First-principles data

compound & system & functional & highest Hirshfeld spin density on any one CH group & Hirshfeld spin population of the carbon atom with no attached hydrogen \\
\hline
gaseous PhCHO⁺ & doublet, cation of: benzaldehyde & ωB97X-D3(BJ) & 0.35 & 0.14 \\